Simulation summary

chalcopyrite InCuSe$_{2}$ in I$\bar{4}$2d, No. 122, indium-site tin (SnIn), 1 in every 8 substituted / r²SCAN+rVV10 / ΔE$_{sub}$ 1.3 eV
GeCS4 in I-4, Al substituting for Ge, 1 in 5 / PBEsol / ΔE$_{sub}$ -0.6 eV
In$_{2}$GaAlP$_{4}$ in #156, germanium on the aluminum site, 1/4 substitution / r2SCAN (remark: doubtful: it includes the strain energy of another functional's geometry) / ΔE$_{sub}$ 2.0 eV
monoclinic Ti$_{2}$GeSi$_{3}$ in P2, No. 3, germanium-site gallium (GaGe) (site 1 of 2), 1 in every 6 substituted / PBEsol / ΔE$_{sub}$ 0.3 eV
rhombohedral ZrCdN$_{2}$ in R$\bar{3}$m, No. 166, nitrogen-site sulfur (SN), 1 in every 14 substituted / LDA (remark: doubtful: it includes the strain energy of another functional's geometry) / ΔE$_{sub}$ 0.9 eV
Sr2TiTaO6 in P4/mmm, Ba substituting for Sr, 1 in 8 / SevenNet-l3i5 (machine-learned potential) / ΔE$_{sub}$ 0.2 eV
ZrSSe, P substituting for S in a sheet, 1 in 12 / PBEsol (remark: doubtful) / ΔE$_{sub}$ 2.3 eV
tetragonal Sn$_{2}$PbBaO$_{6}$ in I$\bar{4}$2m, No. 121, tin-site tantalum (TaSn), 1 in every 6 substituted / LDA (remark: doubtful: it includes the strain energy of another functional's geometry) / ΔE$_{sub}$ -4.0 eV
monoclinic Al$_{4}$Ga$_{2}$As$_{2}$PSb$_{3}$ in Pm, No. 6, gallium-site silicon (SiGa) (next to 1 As, 1 P and 2 Sb), 1 in every 4 substituted / r²SCAN+rVV10 (remark: doubtful: it includes the strain energy of another functional's geometry) / ΔE$_{sub}$ 1.4 eV
trigonal Si$_{2}$CGe in P3m1, No. 156, carbon-site nitrogen (NC), 1 in every 9 substituted / PET-MAD-S 1.6 (machine-learned potential) / ΔE$_{sub}$ 0.3 eV
trigonal MoWS$_{2}$Te$_{2}$ in P3m1, No. 156, tungsten-site scandium (ScW), 1 in every 4 substituted / optB88-vdW (remark: doubtful: it includes the strain energy of another functional's geometry) / ΔE$_{sub}$ -1.5 eV
ZrSiC2 in R3m, N substituting for C (next to 1 Si), under +3.6% of biaxial strain in the (0001) plane (on the ordered crystal's own axes), 1 in 14 / PBE (remark: doubtful: it includes the strain energy of another functional's geometry) / ΔE$_{sub}$ -2.1 eV